PET-MAD-S 1.6 (machine-learned potential) run on Ag₃Sb (#187), biaxial ε∥ = +2%, (0001) plane finished: elastic strain energy = 4.326 meV per atom, average in-plane stress (σxx + σyy)/2 (tensile > 0) = 1.553 GPa